Simulation summary

formula; space group; system; experiment; method; remark; result
ScIBr; P21/m; sheet, 3 layers; -; HSE06+D3(BJ); doubtful: the cells may differ in a second way, such as a distortion that only some of them made, so their differences needn't come from the stated change; near-Fermi-level density of states (DOS, window half-width ≈ 0.2 eV) 0.509 states/eV per atom
LaPd4In2; -; (101) film, about 9 Å thick (on the ordered crystal's own axes), with Sn for the outermost In; -; DFT-PBEsol; -; near-Fermi-level density of states (DOS, window half-width ≈ 0.2 eV) 0.458 states/eV per atom
(110)-oriented BaAg₃Sb₂ surface; C2/m, #12; 8.8 Å film; -; HISS; -; near-Fermi-level density of states (DOS, window half-width ≈ 0.2 eV) 0.129 states/eV per atom
(112̄0)-oriented Co₄PtNi surface; P6/mmm, #191; 8.0 Å film; -; DFT-r2SCAN; -; "near-Fermi-level density of states (DOS, window half-width ≈ 0.2 eV) 0.715 states/eV per atom; spin polarization around the Fermi energy -66.61 %; highest spin moment of any atom 2.125 μB"
(112̄0)-oriented Ti₄C₂AsP surface; P6̄m2, #187; 4.7 Å film; -; DFT (LDA); doubtful; near-Fermi-level density of states (DOS, window half-width ≈ 0.2 eV) 0.541 states/eV per atom
Ca₂Pd₂In₃; -; (110)-oriented film, about 8 Å thick (on the ordered crystal's own axes), with Sr for the outermost Ca; -; BEEF-vdW; -; near-Fermi-level density of states (DOS, window half-width ≈ 0.2 eV) 0.530 states/eV per atom
(110)-oriented VMn₂Zn surface; P4/mmm, #123; 6.2 Å film; -; DFT (LDA); doubtful; "near-Fermi-level density of states (DOS, window half-width ≈ 0.2 eV) 0.898 states/eV per atom; spin polarization around the Fermi energy -27.87 %; highest spin moment of any atom 2.552 μB"
(112̄0)-oriented NbV₂C₂ surface; R3̄m, #166; 7.5 Å film; -; HSE03; -; "near-Fermi-level density of states (DOS, window half-width ≈ 0.2 eV) 0.309 states/eV per atom; spin polarization around the Fermi energy 3.44 %; highest spin moment of any atom 1.050 μB"
HfZr₃NbN₅; I4mm, #107; -; -; r²SCAN+D3(BJ); doubtful; near-Fermi-level density of states (DOS, window half-width ≈ 0.2 eV) 0.333 states/eV per atom
Co; P6/mmm, #191; -; Co (phase not stated): ordered moment 1.71 μB (for Co, net of 3d and 4s parts, neutron diffraction); TM; -; "near-Fermi-level density of states (DOS, window half-width ≈ 0.2 eV) 0.649 states/eV per atom; mean carrier speed at the Fermi energy 3.801 10⁵ m/s; spin polarization around the Fermi energy -55.64 %; highest spin moment of any atom 1.711 μB"
InGaAlSb3; Amm2; (110) surface, 8.2 Å film; -; DFT-PBEsol; doubtful: the cells may differ in a second way, such as a distortion that only some of them made, so their differences needn't come from the stated change; near-Fermi-level density of states (DOS, window half-width ≈ 0.2 eV) 0.322 states/eV per atom
(110)-oriented MgTiAu₄ surface; P4/mmm, #123; 4.8 Å film; -; r²SCAN+SOC; -; near-Fermi-level density of states (DOS, window half-width ≈ 0.2 eV) 0.838 states/eV per atom
MgPdF₄; -; (010)-oriented film, about 13 Å thick ({110} on the underlying tetragonal axes), with Br for the outermost F; -; DFT-PBEsol; -; near-Fermi-level density of states (DOS, window half-width ≈ 0.2 eV) 0.857 states/eV per atom
LaRuGe3; I4mm; (100) surface, 8.8 Å film; -; optB88-vdW; -; near-Fermi-level density of states (DOS, window half-width ≈ 0.2 eV) 0.502 states/eV per atom
(101̄0)-oriented CrIr₂ surface; P6̄2m, #189; 6.2 Å film; -; PBEsol+SOC; -; "near-Fermi-level density of states (DOS, window half-width ≈ 0.2 eV) 1.286 states/eV per atom; highest spin moment of any atom 2.038 μB; magnitude of the largest atomic orbital magnetic moment 0.057 μB"
CaLaInGa; F4̄3m, #216; -; -; DFT-HSE06; -; "near-Fermi-level density of states (DOS, window half-width ≈ 0.2 eV) 0.556 states/eV per atom; mean carrier speed at the Fermi energy 6.584 10⁵ m/s"
Ba5Ca; Amm2; (010) surface, 6.4 Å film; -; DFT-HSE06; doubtful: the cells may differ in a second way, such as a distortion that only some of them made, so their differences needn't come from the stated change; near-Fermi-level density of states (DOS, window half-width ≈ 0.2 eV) 1.339 states/eV per atom
Ti2ZrMoC4; R3m; -; -; BEEF-vdW; -; near-Fermi-level density of states (DOS, window half-width ≈ 0.2 eV) 0.290 states/eV per atom
(110)-oriented Zr₃Ti₂Ag surface; P4/mmm, #123; 8.7 Å film; -; WC; -; near-Fermi-level density of states (DOS, window half-width ≈ 0.2 eV) 1.542 states/eV per atom
(100)-oriented LaSc₂Ga₄ surface; Immm, #71; 10.2 Å film; -; DFT-PBEsol; -; near-Fermi-level density of states (DOS, window half-width ≈ 0.2 eV) 0.916 states/eV per atom
(101̄0)-oriented Hf₂CrB₆ surface; P6/mmm, #191; 18.4 Å film; -; DFT-r2SCAN; -; "near-Fermi-level density of states (DOS, window half-width ≈ 0.2 eV) 0.277 states/eV per atom; spin polarization around the Fermi energy 15.39 %; highest spin moment of any atom 2.415 μB"
Ti3Ga; Pm-3m; (111) surface, 11.5 Å film; -; HISS; -; near-Fermi-level density of states (DOS, window half-width ≈ 0.2 eV) 0.862 states/eV per atom
SrCuGaSi2; I-4m2; -; -; DFT-HSE06; -; near-Fermi-level density of states (DOS, window half-width ≈ 0.2 eV) 0.146 states/eV per atom
(112̄0)-oriented YPd₂ZnGa₂ surface; P3̄m1, #164; 8.5 Å film; -; DFT-r2SCAN; doubtful; near-Fermi-level density of states (DOS, window half-width ≈ 0.2 eV) 0.444 states/eV per atom
ScCu₂Si; Cmcm, #63; -; -; r²SCAN+D3(BJ)-ATM; -; near-Fermi-level density of states (DOS, window half-width ≈ 0.2 eV) 0.377 states/eV per atom
SrAuAs; I4₁md, #109; -; -; DFT-r2SCAN; -; near-Fermi-level density of states (DOS, window half-width ≈ 0.2 eV) 0.204 states/eV per atom
(110)-oriented ScHfIr₂ surface; P4/mmm, #123; 4.4 Å film; -; optB88-vdW; doubtful; near-Fermi-level density of states (DOS, window half-width ≈ 0.2 eV) 0.599 states/eV per atom
ScNiSn; F-43m; (110) surface, 4.3 Å film; -; mBEEF; -; near-Fermi-level density of states (DOS, window half-width ≈ 0.2 eV) 1.042 states/eV per atom
LuCuAl; P-62m; -; -; DFT-r2SCAN; doubtful; near-Fermi-level density of states (DOS, window half-width ≈ 0.2 eV) 0.412 states/eV per atom
(001)-oriented Pd₈Zn₂As surface; Immm, #71; 19.7 Å film; -; DFT-HSE06; -; near-Fermi-level density of states (DOS, window half-width ≈ 0.2 eV) 0.267 states/eV per atom
(110)-oriented PbFe₂SnO₆ surface; Pmn2₁, #31; 8.9 Å film; -; DFT-r2SCAN; not the ground state; "near-Fermi-level density of states (DOS, window half-width ≈ 0.2 eV) 0.358 states/eV per atom; spin polarization around the Fermi energy -6.99 %; highest spin moment of any atom 3.852 μB"
(110)-oriented V₃W₆Cr₂ surface; C2/m, #12; 12.7 Å film; -; DFT-r2SCAN; -; near-Fermi-level density of states (DOS, window half-width ≈ 0.2 eV) 0.630 states/eV per atom